When MgIrIn4 in I4/mcm is calculated with DFT-r2SCAN, the volume is 22 Å³ per atom. We ran r2SCAN+rVV10 on Cu8Ge3 in C2/m and found that its volume is 12 Å³ per atom.